With HSE06, we obtain for a carbon-on-oxygen substitution next to an interstitial copper atom in alpha-quartz SiO2 (charge 0, spin 1/2, about C1 symmetry, nucleus: Cu with 1 C at 1.82 Å and 1 O at 1.94 Å, part of the defect, 1.82 Å from the atom with the most spin) (remark: transition-metal guests' couplings missed their lab check; much of the isotropic part may be the PAW potential's error; the orbital term is left out, and may be large) a Fermi contact contribution to the ⁶³Cu hyperfine coupling of -171 MHz.